Cu(111) (clean surface), S atom (bonded to H and C, and to Cu of the surface) of intact adsorbed BuSH, at a coverage of 1.14/nm² / r2SCAN ΔSCF on r2SCAN+rVV10 geometries (remark: its lab check passed, but had no case like this) / S 2p3/2 binding energy (referenced to the Fermi level, calibrated to one measured line): 163.63 eV
bare Mo(110), S atom (bonded to 4 Mo of the surface) of reacted SF6 (split into S (on Mo) and 6 × F (on Mo)), coverage 0.89 per nm² / RPBE ΔSCF on r2SCAN+rVV10 geometries (remark: its lab check passed, but had no case like this; other products may be lower) / S 2p3/2 binding energy (referenced to the Fermi level, calibrated to one measured line): 161.63 eV